LDA run on Fe6 Ge6 Zr1 [P6/mmm], neutral Fe(Ge) defect (site 2 of 3), 39-atom cell (remark: not the ground state) finished: density of states within about 0.4 eV of the Fermi level = 1.009 states/eV per atom, spin polarisation near the Fermi level = -40.16 %, net spin moment of the cell = 25.01 μB, largest spin moment on one atom = 2.504 μB
PBEsol run on Al1 Co1 Nb1 [I4mm], Mn(Nb) defect, 1 in 9 finished: density of states within about 0.4 eV of the Fermi level = 0.792 states/eV per atom, spin polarisation near the Fermi level = -2.51 %, net spin moment of the cell = 0.466 μB, largest spin moment on one atom = 1.274 μB
HSE06 run on (010)-oriented Al3 As1 In1 Sb3 surface [Cm], 6.5 Å film finished: surface energy = 0.58 J/m²
r²SCAN run on Cu5 Sc1 [P6/mmm] finished: density of states within about 0.4 eV of the Fermi level = 0.547 states/eV per atom
vdW-DF-C09 run on (110)-oriented F6 Pb1 Zr1 surface [Cmme], 9.3 Å film (remark: doubtful: it includes the strain energy of another functional's geometry) finished: surface energy = 0.55 J/m²
r²SCAN run on Ba2UMnO6 [Fm-3m], neutral Mn vacancy, 40-atom cell finished: net spin moment of the cell = 13 μB, largest spin moment on one atom = 3.658 μB
r²SCAN run on HfMoGa6 [P4/mmm], Ta substituting for Hf, 1 in 4 finished: substitution energy = 0.90 eV
PBEsol run on As1 Bi1 S6 Sr1 [P312] finished: computed band gap = 0.00 eV
B3LYP run on HfSiC2 [P3m1] finished: computed widest gap near the Fermi level = 1.980 eV, computed gap between filled and empty levels = 1.980 eV
HISS run on Al1 Cu1 Rh1 Sc1 [F-43m] finished: density of states within about 0.2 eV of the Fermi level = 0.413 states/eV per atom, mean Fermi velocity = 7.088 10⁵ m/s
PBEsol run on (001)-oriented As2 Ta1 surface [I4/mmm], 8.5 Å film finished: surface energy = 0.70 J/m²
PBEsol run on Au2 Bi2 O2 S1 Se1 [Imma] finished: energy of formation = -0.66 eV per atom
r²SCAN run on Ag2 Al2 La1 [I4/mmm] finished: density of states within about 0.4 eV of the Fermi level = 0.580 states/eV per atom
r²SCAN run on As1 Ga4 In2 P5 [P3m1], Pb(Ga) defect (site 2 of 4), 1 in 16 finished: lattice constant a = 4.017 Å, lattice constant c = 19.69 Å, mean distance from the doped site to its 4 nearest neighbours = 2.681 Å, change in volume per atom = 2.067 %
PBEsol run on Al1 Cr1 In2 O6 [R3] finished: net moment = 0.30 μB per atom
AM05 run on chalcopyrite CuGaSe2, Nb(Ga) defect, 1 in 10 finished: net spin moment of the cell = 1.926 μB, largest spin moment on one atom = 1.228 μB